Calculated properties

Calculations on the aqueous cleavage of the Ge-H bond of Ge(SiH3)2(OH)-H (a cluster model of SiGe) by water (3 further explicit waters, in pure water, direct path with no adduct) with ωB97M-V/SMD//B3LYP-D4 (remark: this method missed its lab check; ωB97M-V's barriers for Ge and SiGe are far above those from measured etch rates) yield a largest free energy barrier at 25 °C measured from the reactants or any preceding minimum of 165.7 kJ mol⁻¹ and a log10 k (Eyring, per bond, k in s⁻¹, 25 °C, pure water) of -16.2. With HSE06 at r2SCAN's lattice, we obtain for a boron-vacancy complex (v_Si–B_Si) in diamond cubic elemental silicon (C3v-symmetric defect, net charge -1) (remark: the ground state's spin is unsure) an average B–Si bond length (3 bonds of the defect B, 64-site supercell) of 2.043 Å. Calculations on the gas-phase reaction MoO2(OH)2 → MoO2(OH) + OH with a collision-limit estimate on r2SCAN-D4//PBE0-D3(BJ) (remark: not checked against measurements) yield a maximum possible log10 k∞ at 200 °C, k∞ in s⁻¹ of -31.8, a maximum possible log10 k∞ at 300 °C, k∞ in s⁻¹ of -23.0 and a maximum possible log10 k∞ at 400 °C, k∞ in s⁻¹ of -16.9. With harmonic transition-state theory on optB88-vdW//rev-vdW-DF2, we obtain for MoO2(NH)Br2* dissociation to MoO2(NH)Br* and Br* on the Mo/N termination of β-Mo2N(001) (remark: the same calculation in rev-vdW-DF2 missed its lab check on barriers) a lg(k_fwd/s⁻¹) at 200 °C of 12.6, a lg(k_fwd/s⁻¹) at 300 °C of 12.6 and a lg(k_fwd/s⁻¹) at 400 °C of 12.6. With r2SCAN meta-GGA, we obtain for an ordered substitutional alloy with P occupying 1/8 of the N sites in aluminium nitride (space group P63mc, hexagonal) (wurtzite-type, uncharged Al8N7P cell in space group P3m1, under pure shear stress along [-12-10] on (10-10), remaining stresses relaxed) a shear-induced dilatation at 21% shear strain of -2.2 %. Calculations on Mo–Cl bond scission in MoCl* to give Mo* and Cl* on Si-modified Mo(321) (16.2 Si adatoms per nm²) (slab cell with a surface area of 1.11 nm²) with r2SCAN+rVV10//rev-vdW-DF2 (remark: the same calculation in rev-vdW-DF2 missed its lab check on clean surfaces' barriers; the surface itself rearranges) yield an activation energy from the adsorbed reactant of 0.72 eV and a coverage-induced shift of the transition-state energy from its clean-surface value, both relative to the gas phase of 0.98 eV. With RPBE + transition-state theory with r2SCAN vibrations, we obtain for orthorhombic AlZr (space group Cmcm, orthorhombic) (at stoichiometry) (remark: the same calculation in r2SCAN missed its lab check on diffusion in compounds; a lower path may exist) an activation energy for net-transport (non-tracer) diffusion of whole formula units along the a axis at 300 °C of 4.20 eV, a log10 Da of whole formula units (Da in cm²/s, net transport along a, not tracer) at 100 °C of -57.1, a log10 Da of whole formula units (Da in cm²/s, net transport along a, not tracer) at 300 °C of -37.4 and a log10 Da of whole formula units (Da in cm²/s, net transport along a, not tracer) at 400 °C of -31.9. With PBEsol ΔSCF on r2SCAN+rVV10 geometries, we obtain for an F atom (in a molecule with no bond to the surface; bonded to Cl; F-Cl 1.67 Å) of intact adsorbed ClF3 on (0001) face of ruthenium with 25% of its hcp hollows filled by oxygen in a 2×2 superstructure (θ = 0.99 nm⁻²) (remark: not checked against measurements; partly dissociated, with a bond stretched by over 18%; at best metastable, as a reacted form is lower; a charge-transfer final state, so the main line may lie higher) a F 1s CLS w.r.t. Cl-bound F in ClF3(g) (heavy-neighbour distance 1.71 Å, adsorbate-free surface WF added) of -3.45 eV. With ωB97X-D3(BJ), we obtain for the gas-phase oxidative addition Ru(CH3)Cp(CO) + NH3 → RuH(CH3)(NH2)Cp(CO) (remark: a species has a lower, rearranged form) a ΔrS(298 K, 1 bar) of -163.0 J/(mol K) and a zero-point energy difference (products minus reactants) of 8.3 kJ mol⁻¹. With rev-vdW-DF2, we obtain for the surface reaction CH2N(a) → CH2(a) + N(a) on the Si termination of TiSi(210) (unit cell axes b < c < a) (remark: not checked against measurements) a reaction energy E_rxn, non-interacting separate adsorbates of -0.38 eV. Calculations on the aqueous cleavage of the Si-O bond of Si(OSiH3)2(OH)-OSiH3 (a cluster model of SiO2) by HF with acetic acid (3 further explicit waters, etchant at 1 mol/L, its parts already together, associative path) with ωB97M-V/SMD//B3LYP-D4 (remark: this method missed its lab check) yield a Gibbs energy change ΔG for forming the prereaction complex from the separated reactants at 25 °C of 22.8 kJ mol⁻¹, a free energy of TS1 (Si–F formation with H transfer) relative to the isolated reactants at 25 °C of 50.1 kJ mol⁻¹, a relative free energy ΔG of the adduct IM1 at 25 °C (separated reactants taken as zero) of 39.1 kJ mol⁻¹, a Gibbs free energy change from the separated reactants to the second intermediate, an adduct, at 25 °C of 42.7 kJ mol⁻¹ and a free energy of the product complex with respect to the isolated reactants at 25 °C of 19.0 kJ mol⁻¹. Calculations on gaseous Mo(NtBu)(OH)2 (name: (tert-butylimido)dihydroxomolybdenum) with binary-encounter-Bethe (BEB) theory on Hartree-Fock orbitals with an ωB97M-V threshold (remark: not checked against measurements; Hartree-Fock's electronic state may differ from DFT's; a ground state's spin is unsure) yield a rate coefficient for ionization by electron impact (Maxwell–Boltzmann distribution, k_BT_e = 2 eV) of 9e-16 m³/s, a rate coefficient for ionization by electron impact (Maxwell–Boltzmann distribution, k_BT_e = 3 eV) of 5.1e-15 m³/s, a rate coefficient for ionization by electron impact (Maxwell–Boltzmann distribution, k_BT_e = 5 eV) of 2.8e-14 m³/s and a rate coefficient for ionization by electron impact (Maxwell–Boltzmann distribution, k_BT_e = 10 eV) of 1.4e-13 m³/s. Calculations on an O atom (bonded to 2 Al at 1.69 to 1.72 Å with an angle of 141°; 2.5 Å from the defect's centre; 2.6 Å into the amorphous Al2O3 from the electrode's outer plane) at a Mo vacancy (0.3 Å outside the electrode's outer plane) in a stack of metal-insulator-metal stack (amorphous Al2O3, Mo(110) electrodes, O excess of 6.2 atoms/nm²) with r2SCAN ΔSCF (remark: atoms' shifts narrowly missed their lab check; one small model of the interface; the stack has a lower, rebuilt form) yield a XPS binding-energy shift of O 1s from the same atom's defect-free value of -0.73 eV. With HSE06 hybrid DFT, we obtain for interstitial C in beta-Si3N4 (space group P63/m) (net spin 1 μB at charge -3 and 0 μB at charge -4, in a metastable form at charge -3) (remark: one charge is never the lowest (negative U); the same atoms are lower as another defect; an unsure charge correction) a (3-/4-) defect level above the top of the valence band of 4.00 eV and a (3-/4-) defect level below the bottom of the conduction band of 1.77 eV. With r2SCAN+rVV10, we obtain for one He atom in a-C:H with a hydrogen content of 36 at.% (simulation cell C96H54) (bottleneck of one cell, d(center–nearest atom) = 1.68 Å in the unperturbed host, guest–host d_min = 1.77 Å for He···H) (remark: not checked against measurements; the glass is a bond-switching model) an ETS − E_gas for permeation (TS: highest point of the easiest path through the glass, gas: free-gas reference state) of 0.46 eV, an activation energy for diffusion, from the most stable site to the top of the easiest path through the glass of 0.48 eV and a ZPE correction to the permeation barrier of 0.06 eV. With scalar-relativistic CCSD(T), we obtain for a two-atom system of uncharged B and Zn in free space (lowest-energy electronic solution found, vs. two non-interacting atoms) (remark: not checked against measurements) a potential energy of interaction with the atoms 1.4 Å apart of 4.887 eV, a potential energy of interaction with the atoms 1.5 Å apart of 3.183 eV, a potential energy of interaction with the atoms 1.6 Å apart of 1.872 eV, a potential energy of interaction with the atoms 1.8 Å apart of 0.444 eV and a potential energy of interaction with the atoms 2 Å apart of -0.089 eV. With r2SCAN+rVV10, we obtain for the reaction O-H* + O-SiH2(NEt2)* → (O)2SiH2* + HNEt2 (later ligand exchange; following O-H* + SiH2(NEt2)2 → O-SiH2(NEt2)* + HNEt2; the grafted Si is bonded to one O of the surface) on a-SiO2 with 4.1 OH/nm² (in-plane supercell area 1.45 nm²) (remark: not checked against measurements; may be largely strain; one patch of a glass that a learned potential made) an overall reaction energy, products separated of 0.17 eV, a pre-desorption reaction energy (to adsorbed products) of -0.39 eV and a product desorption energy of 0.56 eV. Calculations on the aqueous-phase reaction of HF with Si(SiH3)2F-SiH3 (Si cluster model) that breaks the Si-Si bond (plus 3 explicit H2O, etchant conc. 1 M, proceeding associatively) with ωB97M-V/C-PCM//B3LYP-D4 (remark: this method missed its lab check; the vibrations don't confirm a saddle) yield a largest free energy barrier at 25 °C measured from the reactants or any preceding minimum of 100.2 kJ mol⁻¹ and a log₁₀(k_TST/s⁻¹) per bond (25 °C, [etchant] = 1 M) of -4.8. With CCSD(T)//PBE0-D3(BJ), we obtain for the gas-phase reaction Al(CH3CH(CH2)CH3)2(acac) → Al(CH3CH(CH2)CH3)2 + acac (acac: acetylacetonate) (remark: not checked against measurements) a ΔH_298K of reaction of 577.9 kJ mol⁻¹. With r2SCAN+rVV10 with PBEsol's Born charges and ε∞, we obtain for a rutile-type TiO2–SiO2 superlattice with (100) interfaces (2 and 2 cation planes in turn, stress-free, space group Pmn21, the ideal rutile cell's axes, single domain at 0 K and fixed strain) (remark: this method missed its lab check; undoped rutile TiO2 comes out much too soft) an εr (E ⊥ layers, between ±1 MV/cm) of 21.7, an electric-field-induced polarisation along the stacking direction at 1 MV/cm of 1.83 μC/cm2 and an energy-storage density W at E = 1 MV/cm (E ⊥ layers) of 0.91 J/cm³. Calculations on tricarbonyl(trimethylenemethane)ruthenium adsorbed on a full inhibitor layer of trimethoxy(propyl)silane (bound by Si(nPr)(OMe)3 → SiC5H13O2* + CH2O* + ½ H2; 2.0 per nm²) on bare W(110) (1.48 nm² cell) with transition-state theory on rev-vdW-DF2//r2SCAN+rVV10 (remark: not checked against measurements; with estimated vibrations) yield a log10(k_des/s⁻¹) for molecular desorption at 150 °C of 12.0. Calculations on the reaction SiF* → F* + Si* on Si/Ti-terminated Ti5Si3(0001) with rev-vdW-DF2 (remark: the program warned about an electronic state) yield a length of the breaking F-Si bond in the transition state of 2.19 Å, an imaginary frequency of the transition state (magnitude, rigid slab) of 155 cm^-1, a q_Bader(ads) at the TS of -1.11 e and a ZPE correction to Ea,fwd of -0.03 eV. With rev-vdW-DF2//r2SCAN+rVV10, we obtain for bis(ethylcyclopentadienyl)ruthenium adsorbed on Cu2O(100) with 5.6 bridging OH per nm² (a model of copper's native oxide) (1.43 nm² cell) (remark: not checked against measurements) a molecular adsorption energy, E(surface + molecule) − E(surface) − E(molecule) of -0.87 eV. With DD-RSH-CAM, we obtain for a cerium-on-zinc substitution (Ce_Zn) in wurtzite zinc monoxide (space group P63mc, hexagonal) (remark: a further charge may be stable; not checked against measurements) a most positive thermodynamically stable charge state of 2 e and a lowest stable net charge of 0.00 e. Calculations on OH on Si-terminated CoSi2(111) with 16.1 preadsorbed Si atoms per nm² (slab cell with a surface area of 1.12 nm²) with RPBE//rev-vdW-DF2 (remark: the same calculation in rev-vdW-DF2 missed its lab check on clean surfaces) yield a ΔEf [H2O(g)/H2(g) reference] of -0.76 eV and a shift in adsorption energy vs. the clean surface (positive if weaker) of -0.38 eV. Calculations on an adlayer of atomic Rh on Si-terminated MnP-type RhSi(011) (axes b < a < c) (1.58 nm² cell) with optB88-vdW//rev-vdW-DF2 (remark: not checked against measurements; the surface itself rearranges; lies above a mixture of thinner and denser layers in rev-vdW-DF2) yield an E_f per adsorbate at 7.6 nm⁻² (average, referenced to bulk Rh) of 0.41 eV, an E_f per adsorbate at 10.1 nm⁻² (average, referenced to bulk Rh) of 0.36 eV and an E_f per adsorbate at 15.2 nm⁻² (average, referenced to bulk Rh) of 0.31 eV. Calculations on adsorbed CH3C(CH3)O on Si–Ti-terminated C54-TiSi2(131) (lattice constants ordered a < b < c) with RPBE//rev-vdW-DF2 (remark: the same calculation in rev-vdW-DF2 missed its lab check on binding energies) yield a harmonic ΔG_ads at 200 °C, 10 Pa of 0.45 eV, a harmonic ΔG_ads at 300 °C, 10 Pa of 0.74 eV and a harmonic ΔG_ads at 400 °C, 10 Pa of 1.02 eV. Calculations on antipolar orthorhombic (Pbca) Hf0.5Zr0.5O2 doped with 6.25 cat.% Si (relaxed lattice parameters and positions (zero stress), one Hf15Zr15Si2O64 SQS, no configurational averaging) with DFT-LDA (remark: not checked against measurements) yield an energy difference from the polar Pca2_1 phase, E − E(Pca2_1) of 7.0 meV per formula unit. With r2SCAN-D4//ωB97X-D3(BJ), we obtain for the gas-phase dissociative ionization e⁻ + Rh(acac)(chd) → Rh(acac) + chd⁺ + 2 e⁻ (acac: acetylacetonato, chd: 1,3-cyclohexadiene) (remark: not checked against measurements; a ground state's spin is unsure) a thermochemical onset at 0 K of 11.21 eV. Calculations on a free-standing (0001) nanofilm (thickness 0.8 nm) of hexagonal molybdenum monophosphide (space group P-6m2, hexagonal) (conduction along [1-100] at 300 K, ordered array of 5.5 hydrogen adatoms per nm² on the upper face of 5 atomic layers ending in molybdenum on both sides) with PBEsol on rescaled r2SCAN geometries (remark: not checked against measurements; functionals differ widely on its moments) yield a G_ball/W (ΔEF = -0.2 eV) of 8.14 G₀/nm, a G_ball/W (ΔEF = -0.1 eV) of 8.59 G₀/nm, a G_ball/W (ΔEF = +0.1 eV) of 6.93 G₀/nm and a G_ball/W (ΔEF = +0.2 eV) of 6.35 G₀/nm. With r2SCAN meta-GGA, we obtain for the bcc Mo(110) / 3 atomic planes of Ta-terminated rock-salt TaN(111) / hcp Ru(0001) junction (bottom layer first, near-coincidence cell with 10, 9 and 12 surface unit cells, strain no more than 2.5%, twist angles between neighbouring crystals' close-packed directions θ1 = 0°, θ2 = 29°) (remark: this method missed its lab check; an idealized interface) a work of adhesion (W_adh) of the TaN interlayer to the lower Mo of 5.89 J m-2 and a work of adhesion Wad of the interface between TaN and the top Ru layer of 5.81 J m-2. With ωB97M-V//ωB97X-D3(BJ), we obtain for gaseous CF3CH=CHCF3 (name: (E)-1,1,1,4,4,4-hexafluoro-2-butene) a C 2p character of the orbital vacated on vertical ionization of 85 %, a F 2p character of the orbital vacated on vertical ionization of 10 %, a weight of the vertical-ionisation hole orbital outside the span of the occupied free-atom shells of 5 % and an RMS radius of the orbital vacated by vertical ionization of 1.4 Å.